Computed values

## Ti21W2O48 (P2/m), (10-2) surface, on: anion
r²SCAN+U results
adsorption energy of H on an anion: -0.72 eV